Calculated properties

formula & space group & system & method & workfunction [eV] \\
\hline
TiFeCo2 & P4/mmm & (110) surface & r2SCAN & 4.50 \\